Nd4N2S3 (#12) was studied in derived from HSE06, and from the study of doping limits (r²SCAN, against HSE06's band edges), where its span between the two doping limits equals 2.23 eV. Within r²SCAN+U+rVV10, without spin-orbit coupling, over all directions, La2MgNiO6 (#148) is found to have an electron effective mass of 1.37 m_e. YAgTe2(001) surface (#113) was studied in DFT-r2SCAN (remark: on (001), next to Ag, Te and Y), where its barrier to splitting adsorbed H2 in r2SCAN equals 1.66 eV, its barrier to splitting gaseous H2 in r2SCAN equals 1.532 eV, its energy of H2's fragments side by side in r2SCAN equals 1.39 eV and its transition-state energy for splitting H2 in r2SCAN equals 1.53 eV. CaCd2P2 (P-3m1) was studied in a search for surface states (r²SCAN) (remark: may differ on a face or cut of like energy), where its theoretical reach of empty surface states into the gap equals 0.00 eV, its theoretical reach of filled surface states into the gap equals 0.02 eV and its theoretical part of the gap that surface states fill equals 0.02 eV. Within DFT-r2SCAN, Ti3SnC (#63) is found to have a surface energy of the lowest termination of the easiest face of 1.48 J/m². Within DFT-r2SCAN, CrCo (P4/mmm) is found to have a volume of 11.9 Å³/atom. Within DFT-r2SCAN, Ni2GeO4(100) surface (#227) (remark: may be polar) is found to have a surface energy of 1.51 J/m2. Sc3Sb2Se (#164) was studied in DFT-r2SCAN, where its elongation of the equilibrium shape equals 1.01, its flatness of the equilibrium shape equals 1, its share of the equilibrium shape on its main form of face equals 99 %, its mean surface energy of the equilibrium shape equals 0.53 J/m², its formation energy of a 5 nm particle equals -1.228 eV per atom and its sphericity of the equilibrium shape equals 0.81. Within DFT-r2SCAN, LiY16Si31 (#42) is found to have a formation energy of -0.57 eV/atom. Be15MoS16 (I-42m) was studied in DFT-r2SCAN, where its formation energy equals -1.08 eV/atom. bcc Fe (Im-3m) was studied in DFT-r2SCAN, where its mean energy of a set of vacancies equals 2.01 eV. Within a fit to the RPA's screening (on r²SCAN's bands), ZnSc2O4 (#227) is found to have an inverse range of the screening of 1.43 Å⁻¹.